Calculated properties

CuZnPtO4 (space group Imma)
functional: r²SCAN+U
n(Cu 3d) per atom summed over filled states: 9.2
Cu 3d-band center vs. VBM (occupied states): -3.57 eV
n(Zn 3d) per atom summed over filled states: 9.9
Zn 3d-band center vs. VBM (occupied states): -5.41 eV
n(Pt 5d) per atom summed over filled states: 7.6
Pt 5d-band center vs. VBM (occupied states): -3.86 eV